bond scission in a free Mo(CO)2(NO) molecule to form Mo(CO)(NO) and CO was studied in PBE0-D3(BJ)//ωB97X-D3(BJ) (remark: not checked against measurements; a ground state's spin is unsure), where its bond dissociation energy at 0 K equals 1.82 eV.

Within PBE0-D3(BJ)//ωB97X-D3(BJ), the gas-phase bond fission of C<sub>2</sub>N<sub>2</sub> yielding NCC + N (parent molecule: cyanogen) (remark: not checked against measurements) is found to have a bond dissociation energy at 0 K of 8.62 eV.

the gas-phase dissociation (CH2SiH3)2 → SiH3CHCH2SiH3 + H (parent molecule: 1,4-disilabutane) was studied in CCSD(T)//ωB97X-D3(BJ) (remark: not checked against measurements), where its bond dissociation energy at 0 K equals 4.03 eV.

Within r²SCAN-D4//ωB97X-D3(BJ), the gas-phase bond fission of BFBr yielding BBr + F (remark: not checked against measurements) is found to have a bond dissociation energy at 0 K of 5.85 eV.

Within PBE0-D3(BJ)//ωB97X-D3(BJ), the gas-phase dissociation BBr3(OMe2) → BBr3 + Me2O (remark: not checked against measurements) is found to have a bond dissociation energy at 0 K of 0.53 eV.

the gas-phase dissociation Si(CF3)Cl → Si(CF3) + Cl was studied in r²SCAN-D4//ωB97X-D3(BJ) (remark: not checked against measurements), where its bond dissociation energy at 0 K equals 4.47 eV.

Within B2GP-PLYP-D3(BJ)//ωB97X-D3(BJ), gas-phase TaF<sub>5</sub>(NH<sub>3</sub>) fragmentation yielding TaF<sub>5</sub> and NH<sub>3</sub> (remark: not checked against measurements) is found to have a bond dissociation energy at 0 K of 1.36 eV.

the gas-phase dissociation ZrCl3(NHtBu) → ZrCl3 + NHtBu was studied in ωB97M-V//ωB97X-D3(BJ) (remark: not checked against measurements), where its bond dissociation energy at 0 K equals 4.15 eV.